DFT results

DFT-r2SCAN run on triclinic MgV5O10 [P-1, #2] finished: largest local moment = 1.36 μB, spontaneous magnetization = 0.50 T, absolute value of the spin polarization at EF = 100 %, E(lowest non-FM order) − E(FM) = 10 meV per magnetic atom
DFT-r2SCAN run on cubic ordered MgSe0.0625S0.9375 [I-43m, #217], (321) surface (remark: perhaps lowered by a distortion) finished: E_surf = 1.0 J m⁻²
DFT-r2SCAN run on monoclinic LaAg3Au [P21/m, #11] finished: volumetric mass density = 10.17 g/cc, ΔE vs. competing phases = 16 meV atom⁻¹, atomisation energy per atom = 3.56 eV atom⁻¹, electronic DOS g(EF) = 0.55 per eV per atom
DFT-HSE06 run on Mg2Cd3Se5 [I-4m2] finished: computed minimum direct energy gap = 2.19 eV, volumetric mass density = 4.64 g/cc, ΔE vs. competing phases = 4 meV atom⁻¹
a calculation of effective masses (r²SCAN on HSE06+D3's structure, without spin-orbit coupling) run on monoclinic In4Sb2Se9 [P21/m, #11] finished: splitting between the top two valence bands at the VBM = 0.15 eV
DFT-r2SCAN run on ScTi4N5 [C2/m] finished: compression modulus = 275 GPa
DFT-r2SCAN run on monoclinic Sr5Si2N6 [C2/c, #15], (11-1) surface finished: VBM depth below vacuum = 2.1 eV
r²SCANh run on FeVMoO7 [P-1] finished: E_form = -2.2 eV atom⁻¹